Calculated properties

a mean-field microkinetic model on rev-vdW-DF2 (worse than guessing on published processes) gives thermal ALD of CoSi2 on Si-terminated CoSi2(111) from CoCp(CO)2, then SiH3Cl (doses: 10 Pa for 2 s then 100 Pa for 10 s, with 5 s purges) (remark: this model missed its lab check; growth from the precursor alone may be false; the model has no sink for the precursor's carbon, so any that stays limits growth; some by-products' volatility is assumed; no growth of CoSi2, with solid C favoured; that may be false, as this functional puts deposition too far uphill) a net GPC (Co, 400 °C) of 0.048 atoms/nm² and a net GPC (Si, 400 °C) of 0.096 atoms/nm².